First-principles data

NaLaHf2O6 (I-42m) ((110) plane strained biaxially by +2%) was studied in DFT-r2SCAN, where its lattice strain perpendicular to the (110) planes equals -1.105 %.
AlB2-type holmium diboride was studied in DFT (LDA), where its average v_F equals 0.692 10⁵ m/s and its largest atomic spin magnetic moment equals 4.039 Bohr magnetons.
LaYO3 (lanthanum yttrium oxide) (P3m1) (uniaxially strained by +2% along [11-20]) was studied in DFT-PBEsol, where its cell volume per atom equals 14.7 Å^3/atom.
Within DFT-r2SCAN, MoCo (Pm-3m) (remark: not the ground state; doubtful) is found to have a shear modulus (VRH average) of 51.32 GPa, an aggregate Young's modulus Y (VRH) of 143.6 GPa, an elastic stiffness constant C11 of 245.0 GPa, an elastic stiffness constant C12 of 231.8 GPa, an elastic stiffness constant C44 of 140.8 GPa and a ν (Hill average) of 0.399.
Within DFT-PBE, Ge2ZrTiO6 (Amm2) is found to have a cell volume per atom of 13.8 Å^3/atom.
Within MACE-MPA-0 (machine-learned potential), HfWC2 (R-3m) is found to have a lowest Γ-point phonon frequency excluding acoustic modes (imaginary reported as negative) of 70.16 cm⁻¹.
wurtzite gallium nitride ((0001) plane strained biaxially by -1.5%) was studied in GFN1-xTB (tight binding), where its lowest Γ-point phonon frequency excluding acoustic modes (imaginary reported as negative) equals 97.83 cm⁻¹.
Within SevenNet-0 (machine-learned potential), TiHI (P6_3/mmc) (remark: without LO-TO splitting) is found to have a highest-frequency Γ mode without LO–TO splitting of 2576 cm⁻¹.
Within DFT-r2SCAN, CoPdNi2Si8 (Cm) (at 1.5 GPa) is found to have a density of states within about 0.4 eV of the Fermi energy of 0.182 states/eV per atom.
Within PET-MAD-S 1.6 (machine-learned potential), Cu3TaSe2S2 (Cmm2) ((001) plane strained biaxially by +1%) is found to have a cell volume per atom of 22.1 Å^3/atom.
TaNbAsP (Pc) was studied in PET-OMat-S (machine-learned potential), where its cell volume per atom equals 16.9 Å^3/atom.
CoAl4 (C2/m) (pressure: 10 GPa) was studied in EAM (force field), where its cell volume per atom equals 14.0 Å^3/atom.
SnGe2Se3 (P-3m1) (+3% biaxial strain in the (0001) plane) was studied in AM05, where its cell volume per atom equals 23.9 Å^3/atom.
ordered ZnTe0.75S0.25 (P-43m) ((001) plane strained biaxially by -2.4%) was studied in PBE+D3(BJ), where its cell volume per atom equals 25.6 Å^3/atom.
ordered MnSi0.25Ge0.75 (R3) ((11-20) plane strained biaxially by -1.5%) was studied in DFT-PBE, where its lattice constant c equals 7.969 angstrom, its calculated density equals 7.554 g cm⁻³, its mean nearest-neighbor separation equals 2.379 angstrom, its min. Ge–1NN distance equals 2.383 angstrom, its longest Ge–neighbour distance in the first coordination sphere equals 2.961 angstrom and its lattice strain perpendicular to the (11-20) planes equals 1.109 %.
Si (silicon) (I4/mmm) was studied in DFT (LDA), where its density of states within about 0.2 eV of the Fermi energy equals 0.391 states/eV per atom, its average v_F equals 17.65 10⁵ m/s and its energy relative to the β-Sn phase equals 183.6 meV atom⁻¹.